First-principles data

Formula & Space group & System & Method & Remark & Surface energy [J/m2] \\
\hline
orthorhombic IrB & #62 & (010) surface, 7.7 Å thick & HSE & doubtful: it includes the strain energy of another functional's geometry & 2.38 \\
Rb4BeP2 & R-3m & (11-20) surface, 5.7 Å film & r²SCAN & - & 0.23 \\